Calculations on CeCu2Zn3 in P6/mmm with r2SCAN meta-GGA yield an electric field gradient Vzz at Cu of -2.73 ×10²¹ V/m², an asymmetry parameter η of the Cu EFG tensor of 0.05, a magnitude of the Cu quadrupole coupling constant of 14.5 MHz, a highest Cu NQR frequency of 7.26 MHz, an electric field gradient Vzz at Zn of -3.35 ×10²¹ V/m² and an asymmetry parameter η of the Zn EFG tensor of 0.31.
Calculations on a W-on-Ta substitution in double perovskite Sr2NdTaO6 with r2SCAN with HSE06 band edges (remark: further charges may be stable; 4f levels left out) yield a (1+/0) CTL above the VBM of 4.14 eV, a (1+/0) CTL below the CBM of 1.13 eV, a (0/1−) CTL above the VBM of 4.59 eV, a (0/1−) CTL below the CBM of 0.68 eV, a (1−/2−) CTL above the VBM of 5.06 eV and a (1−/2−) CTL below the CBM of 0.21 eV.
With r2SCAN meta-GGA, we obtain for CsAu(SeO4)2 in C2/m a magnitude of the Au quadrupole coupling constant of 66.4 MHz and a highest Au NQR frequency of 33.2 MHz.
With r2SCAN with HSE06 band edges, we obtain for a Nb-on-Zr substitution in La4Zr3O12 in P1 (at (0.72, 0.41, 0.88) on Wyckoff site 1a, growth optimized to form this defect) a formation energy for EF in the middle of the band gap of -0.74 eV.
Calculations on Fe4Rh in R-3m with r2SCAN with spin–orbit coupling yield a mL(Rh) with spins along the c direction of 0.060 Bohr magnetons and a μ_orb of Rh (spins ∥ a) of 0.060 Bohr magnetons.
Calculations on V3Fe2Al2 in R-3m with r2SCAN with spin–orbit coupling yield a mL(Fe) with spins along the c direction of 0.029 Bohr magnetons and a μ_orb of Fe (spins ∥ a) of 0.038 Bohr magnetons.
With r2SCAN meta-GGA, we obtain for Ca7NbSi2N9 in P2_1/m a hole polaron effective mass of 3.2 mₑ.
With r2SCAN meta-GGA, we obtain for Sr2Ca5Ni2 in Cmce a magnitude of the Ni quadrupole coupling constant of 2.75 MHz and a highest Ni NQR frequency of 1.39 MHz.
With r2SCAN meta-GGA, we obtain for LaMg2PtGe in I4mm an electric field gradient Vzz at Pt of -22.2 ×10²¹ V/m² and an asymmetry parameter η of the Pt EFG tensor of 0.00.
With HSE06 with spin–orbit coupling, we obtain for BiScS3 in R3c an intrinsic thermopower at 900 K with a scattering rate proportional to the density of states of -266 μV/K.
With r2SCAN with hybrid band edges, we obtain for CaxZn1−xO (x = 0.9) on a Si substrate (remark: a learned potential made the glass; this method failed its lab check) a ΔEc (insulator relative to the semiconductor) of 1.169 eV.
Calculations on the Mössbauer hyperfine parameters of 193Ir in Ru2IrGa3 in P4/mmm with r2SCAN meta-GGA yield a nuclear quadrupole splitting of Ir of -0.76 mm/s, an electric field gradient Vzz at Ir of -4.91 ×10²¹ V/m² and an asymmetry parameter η of the Ir EFG tensor of 0.00.
Calculations on a Nb-on-Mo substitution in MoO3 (molybdic anhydride) in P6_3/m (μi fixed by the host's decomposition phases) with r2SCAN with HSE06 band edges yield a formation energy at the VBM for charge state +3 of -1.04 eV, a formation energy at the VBM for charge state +2 of -1.22 eV, a formation energy at the VBM for charge state 0 of 1.83 eV and a formation energy at the VBM for charge state -1 of 3.49 eV.
Calculations on Ir4Zn5 in I4/mmm with r2SCAN meta-GGA yield an electric field gradient Vzz at Ir of 6.76 ×10²¹ V/m², an asymmetry parameter η of the Ir EFG tensor of 0.24, a magnitude of the Ir quadrupole coupling constant of 133 MHz and a highest Ir NQR frequency of 67.3 MHz.
Calculations on the Mössbauer hyperfine parameters of 193Ir in Sr3Sc2IrO9 in P-3m1 with r2SCAN meta-GGA yield a nuclear quadrupole splitting of Ir of 0.13 mm/s, an electric field gradient Vzz at Ir of 0.79 ×10²¹ V/m² and an asymmetry parameter η of the Ir EFG tensor of 0.76.
Calculations on amorphous BaO on GaP with r2SCAN meta-GGA (remark: a learned potential made the glass; this method failed its lab check) yield a density of the insulating layer of 5.281 g/cm^3 and an insulator's high-frequency relative permittivity ε∞ of 3.736.
With r2SCAN+rVV10 with HSE06 band edges, we obtain for a Nb-on-Te substitution in TeO2 (tellurium(IV) oxide) in C2/c (at the chemical potential limit most favorable to the defect) (remark: further charges may be stable) a formation energy for EF in the middle of the band gap of 2.63 eV.
Calculations on the 197Au Mössbauer spectrum of Zr3RhPdAuZn3 in P-6 with r2SCAN meta-GGA yield a nuclear quadrupole splitting of Au of 1.98 mm/s, an electric field gradient Vzz at Au of 18.7 ×10²¹ V/m² and an asymmetry parameter η of the Au EFG tensor of 0.00.
With r2SCAN meta-GGA, we obtain for SiO2 (silicon(IV) oxide) in P2_1/c (at a temperature of 300 K) a four-phonon share of heat-carrying phonon scattering in per cent of 11 and a coherence contribution to lattice thermal conductivity in percent of 17.
Calculations on Nb2Co3Ir in P6_3/mmc with r2SCAN meta-GGA yield an asymmetry parameter η of the Nb EFG tensor of 0.44 and an asymmetry parameter η of the Co EFG tensor of 0.19.
With r2SCAN+rVV10, we obtain for Pt(111) [Fm-3m] on a GeO2(10-11) [P3_121] substrate a potential step due to the interface dipole of -0.32 eV.
Calculations on Hf2CrPt9 in P4/mmm with r2SCAN with spin–orbit coupling yield a magneto-crystalline anisotropy energy density K_MCA of -0.79 MJ/m³ and a magnetocrystalline anisotropy energy of -0.93 meV per magnetic atom.
With r2SCAN+rVV10, we obtain for KNbO3(100) [Amm2] on an Ag2ZnSnS4(001) [I-42m] substrate an ideal work of separation (W_sep) of 0.52 J/m² and a potential step due to the interface dipole of -2.22 eV.
Calculations on P on a lattice site in open-framework elemental silicon (Si24) (Wyckoff position 8f (0, 0.03, 0.09), at the chemical potential limit most favorable to the defect) with r2SCAN with HSE06 band edges (remark: further charges may be stable) yield a formation energy for EF in the middle of the band gap of 0.46 eV.